DFT results

* HfCu4Al (F-43m), Ni substituting for Cu, 1 in 16: HSE06 substitution energy -0.76 eV
* Au₃Ag₂MgCa (C2): PET-OMAD-S (machine-learned potential) formation energy -0.44 eV/atom
* Sn4TeS7 (Fmm2): rVV10 bulk modulus 30 GPa
* TiSiO₄ (P4̄2₁m), (100) facet, 8.7 Å slab: HSE12 theoretical smallest direct gap 4.441 eV
* hashemite (CrBaO₄), (100) facet, 9.0 Å slab: HSE06 theoretical band gap 4.10 eV [measured: bulk CrBaO4 (Pnma): band gap = 2.63 eV]
* SnGa₃V₁₂ (Pmmm): LDA density of states within about 0.4 eV of the Fermi level 1.394 states/eV per atom
* ZrMnCuS₄ (Imma), substitutional Te on the S site (next to 1 Cu, 1 Mn and 2 Zr), 1 of 16 replaced: LDA density of states within about 0.4 eV of the Fermi level 0.330 states/eV per atom, spin polarisation near the Fermi level 62.21 %, net spin moment of the cell 15.9 μB, largest spin moment on one atom 4.171 μB
* YMoN3 (Ama2), (010) surface, 14.4 Å film: HSE06 mean distance to the nearest neighbour 1.931 Å, distance between the film's outermost nuclei 12.70 Å, shortest distance between two atoms 1.765 Å
* GaCuZrGe (P4/nmm): r2SCAN+SOC density of states within about 0.4 eV of the Fermi level 0.466 states/eV per atom
* CuCo₃S₈ (R3̄): PBEsol+DMFT largest lasting moment of a d shell in the paramagnet 0.429 μB, largest instantaneous moment of a d shell 1.418 μB
* CsCl-type RuV, substitutional Re on the vanadium site, 1 of 16 replaced: r2SCAN+D3(BJ)-ATM substitution energy 0.95 eV
* CdSnZnO3 (P21/m), (010) surface, 4.4 Å film: r²SCAN electron affinity 4.03 eV